1. reaction Cu(dmap)* → Cu(CH3N(CH3)CH2C(CH3)O)* + H* on η2-CuAl(001), dmap: 1-dimethylamino-2-propoxide: non-spin-polarized r2SCAN+rVV10//rev-vdW-DF2 in VASP (remark: the same calculation in rev-vdW-DF2 missed its lab check; these minima needn't be the lowest) forward barrier from the local minimum just before the transition state 1.225 eV, reverse barrier from the local minimum just after the transition state 0.044 eV